Compound	Space group	Functional	Mean intraband plasma frequency [eV]
cubic Ag6BiO8	Fm-3m	r2SCAN, from the Fermi surface	2.18
C15 Laves phase BaRh2	-	r2SCAN, from the Fermi surface	4.03
hexagonal Zr2PCl2	P6_3/mmc	r2SCAN+rVV10, from the Fermi surface	2.79
rhombohedral Ca2Ga2Te	R-3m	r2SCAN, from the Fermi surface	2.40